gaseous Nb(OMe), name: methoxoniobium | B2GP-PLYP-D3(BJ)//ωB97X-D3(BJ) (remark: the triplet is spin-contaminated, so the true gap may differ much) | triplet–quintet electronic energy gap, E(triplet) − E(quintet): 0.22 eV
clean wurtzite ZnO(10-10), Hf atom (in Cl3Hf; bonded to 3 Cl, and to 2 O of the surface) of the adsorbed product of the step HfCl4 → HfCl3* + Cl*, coverage = 0.75/nm2 | PBEsol ΔSCF on r2SCAN+rVV10 geometries (remark: not checked against measurements; the product may have lower forms; less sure, as electrons probably drifted into a level that the hole pulls down; less sure for a transition metal in a compound) | Hf 4f7/2 core-level shift with respect to Hf bound to 4 Cl atoms in gaseous HfCl4: -1.69 eV
N on O's site in amorphous In-Ga-Zn oxide (In:Ga:Zn = 3:2:1), Fermi level at the conduction band minimum, against ½N2 and ½O2 | DD-PBE0 (remark: a learned potential made the glass; not checked against measurements, and a related check on crystals missed) | std. dev. of formation energy over sites, q = +1: 0.47 eV | std. dev. of formation energy over sites, q = -1: 0.33 eV
AlN(0001) with a mixed 3:1 NH2:NH3 termination, one group on every top Al atom, reaction N-H* + SiMe3(NMe2) → N-SiMe3* + HNMe2 (SiMe3(NMe2) = (dimethylamino)trimethylsilane), 1.00 nm² supercell, gas pressure 10 Pa | transition-state theory on r2SCAN+rVV10 (remark: not checked against measurements; the polar slab has an unscreened field) | Arrhenius desorption energy E_des of the gaseous product, T = 250 °C: 0.35 eV | log10 of the frequency factor for desorption of the gaseous product in s⁻¹ at 250 °C: 15.7 | 250 °C desorption rate constant of the gaseous product, as log10(k/s⁻¹): 12.3